Be/O co-doped Al0.75Sc0.25N (4.17% Be on metal sites, 4.17% O on anion sites) constrained to the flat-layered hexagonal geometry (fully relaxed, single Al34Sc12Be2N46O2 SQS) was studied in PBEsol (remark: not checked against measurements), where its energy relative to the wurtzite phase equals 84.5 meV per formula unit.